Calculated properties

## HCOOH* → COOH* + H* on Ru(10-15) precovered with 8.9 CO/nm², 1.35 nm² cell
rev-vdW-DF2 results
remark: the barrier may be too high, as the path starts above the reactants' lowest state; the layer rearranges into a higher form than its reference, and a lower one may exist; the search may have missed a lower arrangement of the layer
C–H distance in the transition state, breaking bond: 1.43 Å
magnitude of the imaginary frequency at the transition state in the rigid-slab approximation: 356 cm^-1
transition-state net Bader charge of the adsorbate: -0.31 e
ZPE correction to E_a,fwd: -0.15 eV

## the reaction cyclo[CCH(O)CH2CH2CHCHCH2CH2]* → cyclo[CCH(O)CH2CH2CCHCH2CH2]* + H* on Rh(100)
rev-vdW-DF2 results
C–H distance in the transition state, breaking bond: 1.57 Å
magnitude of the imaginary frequency at the transition state in the rigid-slab approximation: 773 cm^-1
transition-state net Bader charge of the adsorbate: -0.74 e
ZPE correction to E_a,fwd: -0.15 eV